uncovered (111) face of rhodium, surface Rh atom (bonded to 9 Rh, and to Mo of the adsorbate; 0.1 Å above the adsorbate-free surface's top heavy atom) beside reacted MoOCl4 (split into Cl2MoO (on Rh) and 2 × Cl (on Rh)), surface coverage 1.01 nm⁻²
functional: RPBE ΔSCF on r2SCAN+rVV10 geometries
remark: its lab check passed, but had no case like this; other products may be lower
core-level Rh 3d5/2 binding energy (from the Fermi level, calibrated to one measured line): 307.32 eV
core-level Rh 3d5/2 binding-energy shift (relative to the substrate's own line): 0.11 eV